Computed values

We ran LC-ωPBE on Cd3BeS3Te (space group R3m) and found that its volume per atom is 23 Å3/atom.
We ran r2SCAN meta-GGA on Sn5S2Se2Te (space group R3m) (+2.4% biaxial strain in the (10-10) plane, other dimensions held) (remark: doubtful: the cells may differ in a second way, such as a distortion that only some of them made, so their differences needn't come from the stated change; without LO-TO splitting) and found that its highest phonon wavenumber at q = 0 (without LO–TO splitting) is 215 cm-1.
We ran HISS on Sr8RuIr3 (space group Pm-3m) and found that its average DOS within approximately ±0.4 eV of the Fermi level is 0.593 states/eV per atom.
When Ta2MoCN2 (space group Pm) is calculated with AM05, the average DOS within approximately ±0.2 eV of the Fermi level is 0.186 states/eV per atom.
When ZrPtSe3Te (space group P3m1) is calculated with HISS (remark: doubtful), the calculated energy band gap is 0.2 eV.
We ran r2SCAN meta-GGA on Sr5MgO6 (space group C2/m) and found that its minimum first-shell distance around Sr is 2.489 Å and its maximum first-shell Sr–neighbour separation r_max is 2.690 Å.
We ran SOGGA on Rh (space group R-3m) and found that its wavenumber of the lowest-lying optical phonon at the Brillouin zone centre (negative if imaginary) is 126.3 cm-1.
We ran TASK on Sr2PdTeO6 (space group C2/m) and found that its electron effective mass m* is 2.43 mₑ.
When Ba2SrCl6 (space group P-62m) (+4.5% shear strain between [1-100] and [0001]) is calculated with r2SCAN+D3(BJ)-ATM, the calculated minimum direct energy gap is 4.829 eV.
When Ga3AlN3P (space group R3m) ((0001) in-plane biaxial strain of -1%) is calculated with DFT (PBEsol), the total energy per atom referenced to zero strain is 2.912 meV/atom and the average in-plane stress (tensile positive) is -3.504 GPa.
We ran DFT-LDA on Mg2CdHgZn2Te6 (space group P2) ((001) in-plane biaxial strain of +1.2%) (remark: doubtful: the gap is so narrow that the bands may be crossed or inverted) and found that its calculated minimum direct energy gap is 0.323 eV.
We ran r2SCAN+rVV10 on ZrGeO4 (space group I4_1md) (remark: doubtful: it includes the strain energy of another functional's geometry) and found that its formation enthalpy is -2.8 eV atom⁻¹.
We ran GW (G₀W₀@PBEsol) on ordered NaAl0.5Ga0.5S2 (space group I-4) and found that its calculated energy band gap is 4.7 eV.
We ran DFT (PBEsol) on ZnIn2S2Se2 (space group C2) and found that its wavenumber of the lowest-lying optical phonon at the Brillouin zone centre (negative if imaginary) is 69.81 cm-1.
We ran PET-OMAD-S (machine-learned potential) on LiIrTe2 (space group P-3m1) (under +6.75% shear between [11-20] and [1-100]) (remark: without LO-TO splitting) and found that its highest phonon wavenumber at q = 0 (without LO–TO splitting) is 332 cm-1.
We ran HSE06+D3(BJ) on ordered GaSe0.5S0.5 (space group P3m1) and found that its calculated energy band gap is 2.0 eV.
We ran AK13 on CsAgHfF6 (space group P312) (+6.75% shear strain between [1-100] and [11-20]) and found that its calculated energy band gap is 5.6 eV.
When L12 TaRh3 (space group Pm-3m) is calculated with optB88-vdW (remark: without LO-TO splitting), the highest phonon wavenumber at q = 0 (without LO–TO splitting) is 220 cm-1.
When K3Y2LuTe6 (space group C2/m) is calculated with r2SCAN+rVV10, the formation enthalpy is -1.6 eV atom⁻¹.
When BaNiCu2 (space group R3m) is calculated with LAK, the average DOS within approximately ±0.2 eV of the Fermi level is 0.547 states/eV per atom and the Fermi-surface average of v_F is 4.955 10⁵ m/s.
We ran r2SCAN meta-GGA on NbIr2 (space group I4/mmm) and found that its average DOS within approximately ±0.2 eV of the Fermi level is 1.327 states/eV per atom and its Fermi-surface average of v_F is 2.939 10⁵ m/s.
We ran PET-OMat-S (machine-learned potential) on Ta2Hf2MoP5 (space group P-6m2) and found that its volume per atom is 16 Å3/atom.
We ran DFT (PBEsol) on CaCdZn3Se5 (space group Imm2) (remark: doubtful) and found that its direction-averaged optical dielectric constant is 6.778 and its direction-averaged n(0) is 2.603.
When Sr5Mg (space group P-6m2) is calculated with DFT (PBEsol), the (ρλ)_c is 28.79 10⁻¹⁶ Ω m².